Simulation summary

Formula & Symmetry & System & Theory & Result \\
\hline
monoclinic Rb₂LaBiTe₄ & P2/m, No. 10 & at 1 GPa & HSE & calculated band gap 2.12 eV \\
FeIr3 & Pm-3m & +1.5% uniaxial strain along [110] & GGA-PBEsol & magnetic moment 0.00 μB/atom \\